Calculated properties

When a Sb_Se center in rhombohedral Bi2Se3 (Wyckoff 6c, CN = 3 (Bi), d_avg = 2.85 Å) is calculated with HSE06 hybrid DFT (remark: spin-orbit coupling matters here, and is left out; an unsure finite-size correction; this method missed its lab check), the (5+/-) transition level above the valence band is 0.32 eV and the (5+/-) transition level below the conduction band is 0.51 eV.

When Ga on As's site next to interstitial Li in zinc-blende GaAs in F-43m (in its lowest form at each charge) is calculated with DD-r²SCAN, the (0/-) acceptor level above the valence band is 0.41 eV, the linear pressure coefficient of ε(0/-1) − E_VBM is 0 meV/GPa and the pressure dependence of the (0/-1) level depth below EC, d(EC − ET)/dP is 114 meV/GPa.

We ran HSEsol on Au on Si's site in α-quartz SiO2 in P3221 (in its lowest form at each charge) (remark: not checked against measurements) and found that its (+/0) donor level above the valence band is 0.78 eV.

We ran G0W0@r²SCAN + r²SCAN relaxation energies on a Bi_Se center in SeZn (remark: spin-orbit coupling matters here, and is left out; the host's gap may be too narrow; not converged with the cell's size; not checked against measurements) and found that its (0/-) acceptor level above the valence band is 1.44 eV.

We ran HSE06 hybrid DFT on a nearest-neighbor Li_Ga–Fe_Ga pair in GaN (lowest-energy configuration for each charge state) (remark: its two charges lie on unlike sites or axes; not checked against measurements) and found that its (-/2-) double acceptor level above the valence band is 1.36 eV, its linear pressure coefficient of ε(-1/-2) − E_VBM is 4 meV/GPa and its pressure dependence of the (-1/-2) level depth below EC, d(EC − ET)/dP is 34 meV/GPa.

When a Se_O center in wurtzite BeO in P63mc is calculated with G0W0@r²SCAN + r²SCAN relaxation energies (remark: an unsure finite-size correction; a charge may not be stable; the host's gap may be too narrow; not converged with the cell's size; not checked against measurements), the (4+/3+) transition level above the valence band is 1.53 eV and the (3+/2+) triple donor level above the valence band is 1.45 eV.

When a N_O center in MgO (spin magnetic moments of 0 and 1 μB in charge states +3 and +2, respectively) is calculated with HISS (remark: it has rearranged away from the named sites; one charge is never the lowest (negative U); this method missed its lab check), the (3+/2+) triple donor level above the valence band is 0.95 eV and the (3+/2+) triple donor level below the conduction band is 6.86 eV.

We ran DD-RSH-CAM on Er on Si's site in ZrSiO4 in I41/amd (remark: the carriers may be the host's own; a charge may not be stable; this method missed its lab check; 4f levels left out) and found that its (3+/2+) triple donor level above the valence band is 1.14 eV and its (3+/2+) triple donor level below the conduction band is 6.86 eV.